low-density amorphous InGaZnO4 (4.75 g/cm³), O atom (bonded to 2 In, 1 Ga and 1 Zn; 3.06 Å from the defect) at interstitial H (charge -1; as a hydroxyl; nearest metals Ga at 2.4 Å, In at 2.5 Å, In at 2.6 Å, In at 2.8 Å and Ga at 3.0 Å) by r²SCAN (remark: such values missed their lab check; a learned potential made the glass; it may ionize in a larger cell; metals trap two of the electrons, and in HSE06 such forms are almost never as stable as charge +1) → C_Q (e²qQ/h) of ¹⁷O 1.85 MHz, EFG asymmetry parameter η 0.82
InAl7N8 (space group #8), Ru on the In site (Ru_In), atomically ordered alloy by HSE06 (remark: less sure for a partly filled d or f shell; the host's gap may be too narrow) → trap level E_t − E_v (2+/+) 0.83 eV, trap depth E_c − E_t (2+/+) 3.72 eV, trap level E_t − E_v (+/0) 2.84 eV, trap depth E_c − E_t (+/0) 1.71 eV, trap level E_t − E_v (0/-) 3.36 eV, trap depth E_c − E_t (0/-) 1.19 eV
Al0.83Sc0.17N (wurtzite), Lu content 2.08% of cation sites, zero external stress, random alloy modelled by one Al39Sc8LuN48 SQS by HSE06 (remark: the same calculation in r2SCAN+rVV10 missed its lab check) → thickness coupling coefficient kt² 12.6 %
clean (101) facet of anatase-phase TiO2, ordered monolayer of the phosphonic acid C18H39O3P (R-PO(OH)2 → RPO3H* + H*, R = octadecyl, H* on a surface anion), areal density 3.45 nm⁻², 2-molecule supercell by rev-vdW-DF2 (remark: this kind of calculation missed its lab check; such tilts were far too large) → tail tilt ⟨θ⟩ from the surface normal 52.5 degrees